1. Al5NAs4 (Cm, #8): WC (remark: doubtful) harmonic mean of the directional hole effective masses 0.445 mₑ